Crystal & Case & Theory & Remark & log10(r$_{net}$ / s⁻¹) per site at 150 °C, competing reactions neglected & log10(r$_{net}$ / s⁻¹) per site at 250 °C, competing reactions neglected & log10(r$_{net}$ / s⁻¹) per site at 350 °C, competing reactions neglected \\
\hline
non-crystalline SiO$_{2}$ with 4.1 surface OH groups per square nanometer & reaction O-H* + RuO4 → O-RuO3(OH)* at a full inhibitor layer of acetic acid (bound by AcOH + OH* → C2H3O2* + H2O; 3.4 per nm²), less one molecule per cell,, 1.45 nm² cell, gas at 10 Pa & transition-state theory on rev-vdW-DF2//r2SCAN+rVV10 & not checked against measurements; one patch of a glass that a learned potential made; the product can fall back, so it assumes a further step that takes 1 s; the slab has a lower form; with estimated vibrations & -21.2 & -19.4 & -18.2 \\